Calculated properties

- a-Si3N4, one He atom, at one cell's bottleneck, in a ring of 4 Si and 4 N atoms, centred 1.62 Å from the nearest atom of the undisturbed glass, closest contact He to Si 1.78 Å, at the transition state: r²SCAN+rVV10 (remark: a learned potential made the glass) q_Bader(He) -0.08 e, max. atomic displ. (host atoms) 0.33 Å, deformation energy of the glass 0.38 eV
- Al3Sc [No. 221], helium interstitial, most stable site, He next to 6 Al: r²SCAN He Bader charge -0.25 e, Bader atomic volume of helium 5.0 Å3
- CdTe [F-43m], interstitial He at the intrinsic stacking fault on (111), charge 0: r²SCAN Bader charge on He at the most stable fault site -0.05 e, nearest-neighbour distance of He at the lowest-energy site in the fault 2.987 Å, Bader charge of He far from the fault -0.05 e, nearest-neighbor distance of He far from the fault 2.888 Å, relaxation volume at a bulk-like site far from the fault plane 3.8 Å3
- Rh [No. 225], interstitial He at the intrinsic stacking fault on (111): r²SCAN Bader charge on He at the most stable fault site -0.09 e, nearest-neighbour distance of He at the lowest-energy site in the fault 1.795 Å, Bader charge of He far from the fault -0.09 e, nearest-neighbor distance of He far from the fault 1.79 Å, relaxation volume at a bulk-like site far from the fault plane 7.6 Å3
- AlN [No. 186], cleavage through a sheet of interstitial He in the (10-10) plane, wurtzite structure, 1.62 He per nm² or 1 per 4 primitive cells of the plane, neutral cell, cut between atomic planes 1.79 Å apart, with Al and N outermost on both sides, with He in the crystal before cleaving: r²SCAN He Bader charge -0.11 e, minimum He-Al distance 1.991 Å, dilation normal to the plane of the sheet 0.03 Å
- densified amorphous SiO2, one He atom, at one cell's lowest site, centred 2.76 Å from the nearest atom of the undisturbed glass, closest contact He to O 2.78 Å, at rest: r²SCAN+rVV10 (remark: the glass is a bond-switching model) q_Bader(He) -0.01 e, max. atomic displ. (host atoms) 0.02 Å, deformation energy of the glass 0.00 eV
- a-Al2O3, one He atom, at one cell's lowest site, centred 2.59 Å from the nearest atom of the undisturbed glass, closest contact He to O 2.63 Å, at rest: r²SCAN+rVV10 (remark: a learned potential made the glass) q_Bader(He) -0.02 e, max. atomic displ. (host atoms) 0.04 Å, deformation energy of the glass 0.00 eV
- amorphous HfSiO4, one He atom, at one cell's lowest site, centred 3.36 Å from the nearest atom of the undisturbed glass, closest contact He to O 3.36 Å, at rest: r²SCAN+rVV10 (remark: a learned potential made the glass) q_Bader(He) -0.01 e, max. atomic displ. (host atoms) 0.02 Å, deformation energy of the glass 0.00 eV
- a-Al2SiO5, one He atom, at one cell's bottleneck, in a ring of 3 Al, 3 Si and 6 O atoms, centred 1.84 Å from the nearest atom of the undisturbed glass, closest contact He to O 2.15 Å, at the transition state: r²SCAN+rVV10 (remark: a learned potential made the glass) q_Bader(He) -0.03 e, max. atomic displ. (host atoms) 0.32 Å, deformation energy of the glass 0.23 eV
- amorphous Si46N32C26H28 (SiCN:H, [H] = 21 at.%), one He atom, at one cell's lowest site, centred 2.23 Å from the nearest atom of the undisturbed glass, closest contact He to H 2.23 Å, at rest: r²SCAN+rVV10 (remark: the glass is a bond-switching model) q_Bader(He) -0.01 e, max. atomic displ. (host atoms) 0.02 Å, deformation energy of the glass 0.00 eV
- amorphous silicon oxycarbide with 9% C and no H (modelled as Si42C10O64), one He atom, at one cell's lowest site, centred 2.97 Å from the nearest atom of the undisturbed glass, closest contacts He to O 2.98 Å and He to O 2.98 Å, at rest: r²SCAN+rVV10 (remark: the glass is a bond-switching model) q_Bader(He) -0.01 e, max. atomic displ. (host atoms) 0.01 Å, deformation energy of the glass 0.00 eV
- GaSb [No. 216], interstitial He at the antiphase boundary on (110), charge 0: r²SCAN (VASP) Bader charge on He at the most stable fault site -0.1 e, minimum He–Ga separation for the most stable site within the fault 2.656 Å, Bader charge of He far from the fault -0.1 e, shortest He–Ga bond length far from the fault 2.690 Å, relaxation volume at a bulk-like site far from the fault plane 3.8 Å3